Calculated properties

gaseous TiCl3(OiPr), name: trichloro(isopropoxo)titanium by binary-encounter-Bethe (BEB) theory on Hartree-Fock orbitals with an ωB97M-V threshold (remark: not checked against measurements) => total ionization cross section at an incident electron energy of 12 eV 0.194 Å², total ionization cross section at an incident electron energy of 15 eV 1.72 Å²
β-phase Ga2O3 (C2/m) doped on Ga sites to V/(V + Ga) = 1.67 at.% (6.3×10²⁰ V atoms/cm³), periodic array of neutral dopants, site beside 6 O, at the undoped r2SCAN lattice, no spin-orbit coupling by LAK on r2SCAN geometries (remark: not checked against measurements) => total spin moment per impurity 2 μB, μ(V) 1.85 μB, local magnetic moment on the neighbors of V -0.02 μB
amorphous oxide of Ga and Zn in the atomic ratio 1:1, O atom (bonded to 3 Ga and 1 Zn; 2.93 Å from the defect) at an O vacancy holding one H (charge +1; as H on metal; the missing O was bonded to 2 Ga and 1 Zn; nearest metals Ga at 1.8 Å, Ga at 2.7 Å, Zn at 3.0 Å, Zn at 3.5 Å and Ga at 3.6 Å) by LAK on r2SCAN geometries (remark: such values missed their lab check; a learned potential made the glass) => ¹⁷O NMR quadrupolar coupling parameter C_Q 3.16 MHz
layered hexagonal phase of Zn0.67Mg0.33O with a strontium cation fraction of 16.7%, constrained to stay flat, stress-free, one quasi-random Zn24Mg16Sr8O48 cell by r2SCAN+rVV10 (remark: not checked against measurements) => ΔE relative to wurtzite 64.5 meV per formula unit
4H-silicon carbide, B_C–Mg_Si pair, 4H polytype, charge 0, spin 1/2, on the hexagonal site of Si and the quasi-cubic site of C, about C1 symmetry, nucleus: C with 3 Si at 1.86 Å and 1 Mg at 2.15 Å, with the most spin by DD-PBE0 on HSE06 geometries (remark: this charge is never the stable one) => carbon-13 contact hyperfine coupling 32.8 MHz, dipolar part of the ¹³C hyperfine interaction, (A∥ − A_iso)/2 40.4 MHz, Voronoi atomic spin population ρ 0.419 electrons
otherwise hydrogen-covered silicon (110) face, gain peak (mostly the symmetric Sn-H stretch of SnH3 bonded to Si) in the infrared difference spectrum (after less before, reacting groups only, field normal to the surface, 20 cm-1 line width) of the step SnH4(g) → SnH3* + H* (at two bonded surface atoms (bare Si and bare Si)), 1.3 nm² cell by r2SCAN+rVV10 (remark: not checked against measurements; the product may have lower forms) => per-cell gain in infrared absorption intensity, given as that of one equally tall line 61 km/mol
gas-phase oxygen transfer Cu(acac) + N2O → CuO(acac) + N2, acac: acetylacetonate by transition-state theory with Eckart tunneling on PW6B95-D3(BJ)//ωB97X-D3(BJ) (remark: the same calculation in ωB97M-V missed its lab check on rates; needs a change of spin, so may be far slower; a path in another spin may be far faster; a far lower saddle may exist) => log10 k (k in cm³ molecule⁻¹ s⁻¹, 100 °C, triplet path, high-pressure limit) -30.4, log10 k (k in cm³ molecule⁻¹ s⁻¹, 200 °C, triplet path, high-pressure limit) -26.8, log10 k (k in cm³ molecule⁻¹ s⁻¹, 300 °C, triplet path, high-pressure limit) -24.4, log10 k (k in cm³ molecule⁻¹ s⁻¹, 400 °C, triplet path, high-pressure limit) -22.7
dissociation of adsorbed CH2CHCHCH2 into adsorbed CH2CHCCH2 and H on O-precovered Rh(211) (5.6 O atoms per nm²), 1.07 nm² cell by harmonic transition-state theory on r2SCAN+rVV10//rev-vdW-DF2 (remark: the same calculation in rev-vdW-DF2 missed its lab check on clean surfaces' barriers; the layer rearranges into a higher form than its reference, and a lower one may exist; the search may have missed a lower arrangement of the layer; any barrier to entering the layer is left out; the slab's lower magnetic state isn't used) => log10 of the probability of reaction per impinging gas molecule at 300 °C, provided the layer does not block it 0.0
a-SiO2 surface at a coverage of 4.1 OH/nm², band of the O-H stretch of OH bonded to Si (2 modes per cell) at the reacting site before the step O-H* + Si(nPr)(OMe)3 → O-Si(OMe)3* + C3H8, 1.5 nm² cell by rev-vdW-DF2 (remark: such values missed their lab check in r2SCAN+rVV10; one small patch, and a learned potential made the glass) => intensity-weighted harmonic frequency ΣI_iω_i/ΣI_i 3716 cm^-1
wurtzite AlN [P63mc], Sc on Al's site next to Y on Al's site, charge -1, spin 1/2, about C1 symmetry, nucleus: Al with 4 N at 1.83 to 1.91 Å, 3.13 Å from the atom with the most spin by hybrid DFT (HSE06) (remark: the isotropic part lacks core polarization) => principal ²⁷Al hyperfine coupling of smallest magnitude 18.5 MHz, principal ²⁷Al hyperfine coupling of second-largest magnitude 19.0 MHz, aluminum-27 A-tensor principal value with the largest magnitude 21.5 MHz
a Si vacancy with 3 N in place of 3 C beside it near the interface of nitrided SiO2 on the polar faces of 4H-SiC, 3.2 Å into the 4H-SiC from interface 1, the Si face, (0001), of 4H-SiC against nitrided SiO2 by hybrid DFT (HSE06) (remark: one site in one model) => integrated spin density in charge state 0 1 μB, Hirshfeld spin moment of the C atom carrying the most spin, charge state 0 0.61 μB
zinc-blende cadmium telluride, Sb_Cd, charge +1 by DFT (r2SCAN) (remark: such values missed their lab check, which had only other elements) => initial-state ΔEB(Te 3d) w.r.t. perfect crystal (avg. of 3 atoms at r = 3.0 Å from defect center, lower-valued of 2 site types at this r) 0.53 eV, initial-state Te 3d core-level binding energy shift relative to the pristine crystal for an atom 3.0 Å from the defect center (higher value of 2 inequivalent site types at that distance) 0.60 eV, Cd 3d binding-energy shift from the defect-free crystal in the initial-state approximation (average of 11 atoms 4.7 Å from the defect center) 0.30 eV
molybdenite (molybdenum disulfide) [P6_3/mmc], N_S–O_S pair, 2H polytype, at the measured lattice, charge -1, C3v symmetry, local vibrational mode: the highest of 3, shared by the defect's N and O by hybrid DFT (HSE06) => ν_harm 713 cm^-1
clean monoclinic HfO2(-111) slab, surface O atom (bonded to 3 Hf, and to O of the adsorbate; 0.7 Å below the adsorbate-free surface's top heavy atom) beside adsorbed atomic O, coverage 0.76 per nm² by HSE06 ΔSCF on r2SCAN+rVV10 geometries (remark: its lab check passed, but had no case like this; less sure, as electrons probably drifted into a level that the hole pulls down) => binding energy Eb of the oxygen 1s level with respect to the vacuum level of the surface without adsorbates (calibrated to one measured line) 537.92 eV, O 1s core-level shift with respect to the substrate line 2.43 eV
amorphous oxide of Ga and Zn in the atomic ratio 1:5, Zn atom (bonded to 5 O; 2.83 Å from the defect) at an O vacancy holding two H (charge +2; as one H on metal and a hydroxyl; the missing O was bonded to 1 Ga and 3 Zn; nearest metals Ga at 1.7 Å, Zn at 2.1 Å, Zn at 2.1 Å, Zn at 2.3 Å and Zn at 3.4 Å) by LAK on r2SCAN geometries (remark: such values missed their lab check; a learned potential made the glass) => ⁶⁷Zn quadrupolar coupling constant C_Q -20.2 MHz
amorphous In-Zn oxide (In:Zn = 1:1), metal atom (of those within 4 Å) whose 1s level changes most at an O vacancy (charge +2) by r2SCAN ΔSCF (remark: not checked against measurements; a learned potential made the glass; without the cell's charged background, about 0.2 eV higher per unit of positive charge; some sites include a lasting rearrangement of the glass) => average Zn 2p binding energy shift for 17 sites occupied by Zn, with respect to the Zn average in the defect-free film 0.58 eV, min. ΔBE(Zn 2p) (17 Zn sites, vs. mean Zn BE of the defect-free film) -0.04 eV, highest Zn 2p core-level shift among 17 Zn sites, relative to the mean Zn 2p binding energy of the defect-free film 1.08 eV, Zn 2p ⟨ΔEb⟩ over the 7 sites with bonds to 3 O (zero at the mean Zn binding energy of the film without defects) 0.81 eV, Zn 2p ⟨ΔEb⟩ over the 10 sites with bonds to 4 O (zero at the mean Zn binding energy of the film without defects) 0.42 eV
bare TiN(100) following iodine adsorption, 1.4 × 10¹⁴ cm⁻² I added, 0.71 nm² cell by r2SCAN+rVV10 => work function Φ 4.57 eV, change in surface work function compared with the surface before modification 1.77 eV
single Sb adatom at an A step (with a square microfacet) of Re(0001) by r2SCAN+rVV10 => dNN(Re) at the step foot 2.81 angstrom, Bader net atomic charge at the bottom of the step -0.10 e, absolute Hirshfeld spin moment at the foot of the step 0.00 μB
theta-alumina [C2/m], Mg_Al–Vac_O pair, charge 0, spin 1/2, on the O site with 3 Al at a mean 1.83 Å and the Al site with 6 O at a mean 1.93 Å, about C1 symmetry, nucleus: O with 3 Al at 1.74 to 1.89 Å, 1.74 Å from the atom with the most spin, the higher in isotropic coupling's size of 2 such by r2SCAN on HSE06 geometries (remark: this charge is never the stable one) => CQ(¹⁷O) 3.88 MHz, Voronoi atomic spin population ρ 0.042 electrons
vertically stacked bilayer of SnSSe over ZrS2 (SnSSe ordered S-Sn-Se from below) in AbC CbA stacking, sites lettered from the bottom, anions in capitals, strained to a common lattice by rev-vdW-DF2 (remark: not checked against measurements; sensitive to the choice of valence shells) => ΔE vs. AbC AcB stacking 75.56 meV per unit cell, interlayer distance between facing atomic planes 3.539 angstrom
the gas-phase oxidative addition MoHCp(CO)2 + H2O → MoH2Cp(OH)(CO)2 by ωB97X-D3(BJ) => O–H distance in the product (broken bond) 2.44 angstrom, MBO of the broken O–H bond in the product 0.00, interatomic distance R(Mo-O) of the newly created bond in the product 2.05 angstrom, Mayer bond order (MBO) of the newly formed Mo–O bond in the product 0.90, interatomic distance R(Mo-H) of the newly created bond in the product 1.68 angstrom, Mayer bond order (MBO) of the newly formed Mo–H bond in the product 0.87
amorphous In-Ga-Zn oxide (In:Ga:Zn = 2:3:1), Ga atom (bonded to 4 O at 1.82 to 1.88 Å) (the lower in coupling of 2 such), defect-free, quenched sample 8 by r2SCAN with semicore states (remark: such values missed their lab check; a learned potential made the glass) => ⁷¹Ga quadrupole coupling constant (C_Q) -16.5 MHz
hexagonal boron nitride, Mg_B–O_N pair, at the measured lattice, charge 0, atom: B with 1 O at 1.41 Å and 2 N at 1.43 to 1.44 Å, 1.4 Å from the defect by DFT (r2SCAN) => ground-state Bader charge of B 2.26 e, Δq_Bader(B) relative to the pristine bulk 0.04 e
GeO2 on Ge(001) (model 2), Ge atom (bonded to 3 Ge at 2.55 to 2.64 Å; 0.0 Å from the defect's centre; 0.3 Å into the amorphous GeO2 from the interface) at a Ge dangling bond (backed by three Ge) (charge -1; 0.3 Å into the amorphous GeO2 from the interface) in a stack by PBEsol ΔSCF on HSE06 geometries (remark: atoms' shifts narrowly missed their lab check; one small model of the interface; includes this model's interface dipole) => Ge 2p binding energy shift with respect to the average in the interior of defect-free germanium -0.63 eV, initial-state component of the Ge 2p binding-energy shift, referenced to the average peak position inside the pristine germanium -0.83 eV, final-state component of the Ge 2p CLS (vs. defect-free Ge interior average) 0.20 eV
freestanding rutile-type SnO2 (P42/mnm) nanosheet with (001) faces and a thickness of 10 cation layers, with 1 HF taken up on each face per 23 Å² cell by r2SCAN+rVV10 (remark: not checked against measurements) => in-plane surface stress τ in the direction of the 4.75 Å cell vector (positive in tension) -0.21 N/m, transverse surface stress (90° to the 4.75 Å cell axis, tensile > 0) -0.06 N/m, absolute off-diagonal component of the surface stress tensor, with one axis along the 4.75 Å cell edge 0.02 N/m
Br adsorbed on clean Mo(100), coverage 5.1 nm⁻², 0.79 nm² cell by r2SCAN+rVV10 (remark: from a provisional projection; r2SCAN+rVV10's magnetism here may be an artefact) => average back-bond ICOHP to Mo before surface modification (bonds that stay intact, surface Mo that receives 1 added Br) -2.18 eV, final-state average ICOHP of the unbroken back bonds to Mo of surface Mo atoms having 1 added Br neighbours -2.12 eV
a-SiO2 on a-InGaZnO4, O atom (bonded to 1 Zn at 1.96 Å and 2 In at 2.09 to 2.11 Å; 1.5 Å from the defect's centre; 2.3 Å into the amorphous InGaZnO4 from the interface) at a Ga vacancy with added H (charge -2; 3.0 Å into the amorphous InGaZnO4 from the interface) in a stack by HSE06 ΔSCF (remark: atoms' shifts narrowly missed their lab check; one small model of the interface; includes a wider rearrangement of the stack) => ΔBE (O 1s, same atom, with defect minus without) -0.39 eV
HfZrO4 [Pc], Mg on Hf's site next to N on O's site, polar orthorhombic phase, Hf and Zr in alternate (001) planes, charge +2, spin 1/2, on the O site with 2 Hf and 1 Zr at a mean 2.11 Å, about C1 symmetry, nucleus: Hf with 6 O at 2.06 to 2.24 Å and 1 N at 2.31 Å, 2.31 Å from the atom with the most spin by PBEsol on HSE06 geometries => Voronoi atomic spin population ρ 0.009 electrons
amorphous oxide of Ga and Zn in the atomic ratio 2:1, O atom (bonded to 3 Ga; 2.71 Å from the defect) at an O vacancy with one H 2.3 Å away (charge -1; as H on metal; the missing O was bonded to 2 Ga and 1 Zn; the metals nearest to the vacant site are Zn at 1.2 Å, Ga at 1.7 Å, Ga at 2.5 Å, Ga at 3.0 Å and Ga at 3.1 Å) by DFT (r2SCAN) (remark: not checked against measurements; a learned potential made the glass; metals trap two of the electrons; without the cell's charged background, about 0.2 eV higher per unit of positive charge; with the core hole its sign may differ) => initial-state oxygen 1s core-electron binding energy minus its mean value in the film without defects 0.20 eV, change in the atom's initial-state O 1s binding energy on introducing the defect -0.22 eV
hexagonal germanium dioxide, Fe_i by r2SCAN with HSE06 band edges (remark: a lower state may be missing; less sure for a partly filled d or f shell; an unsure finite-size correction; the host's gap may be too narrow) => E(2+/3+) - E_VBM 1.36 eV, E_CBM - E(2+/3+) 4.13 eV
Si3N4 on polar-face Al0.25Ga0.75N, N atom (bonded to 2 Al at 1.83 to 2.02 Å and 2 Ga at 1.90 Å; 4.6 Å from the defect's centre; 1.3 Å into the Al0.25Ga0.75N from the interface at the N face (000-1) of Al0.25Ga0.75N) at an N vacancy (charge 0; spin moment 1 μB; 5.8 Å into the Al0.25Ga0.75N from the interface at the N face (000-1) of Al0.25Ga0.75N) in a stack by PBEsol ΔSCF on HSE06 geometries (remark: atoms' shifts narrowly missed their lab check; one small model of the interface; the mean of any spin-split line) => N 1s binding energy shift referenced to the average in the interior of defect-free Al0.25Ga0.75N -0.29 eV
Co(acac)2 adsorbed on Co/Si-terminated CoSi(100) precovered with 20.5 Co per nm², 1.56 nm² cell, acac: acetylacetonate by rev-vdW-DF2 (remark: this method missed its lab check on clean surfaces) => adsorbate binding energy (negative = attractive) -3.85 eV, change in adsorption energy relative to the clean surface (positive = weaker binding) -0.95 eV